DFT results

At the DD-r2SCANH with spin-orbit coupling level, zinc telluride (space group #181) shows a computed energy gap of 1.39 eV. Measurements on ZnTe (phase not stated) find a band gap of 2.37 eV (80 K, direct).
At the HSE06 hybrid DFT level, B5C2 (space group #15) shows a computed energy gap of 3.96 eV.